According to hybrid DFT (HSE06), CaC$_2$N$_2$S$_2$ (C2/c, monoclinic) has a calculated band gap of 4.64 eV.

At the hybrid DFT (HSE06) level, InAl3SbAs3 (Pmm2) shows a calculated band gap of 1.47 eV.

According to hybrid DFT (HSE06), VNi$_3$Se$_4$ (vanadium nickel selenide) (P$\bar{4}$2m, tetragonal) ((001) in-plane biaxial strain of +2%) has a calculated band gap of 0.00 eV.

At the TASK level, K$_3$Na$_6$SbAs$_2$O$_{12}$ (I222, orthorhombic) shows a calculated band gap of 5.08 eV.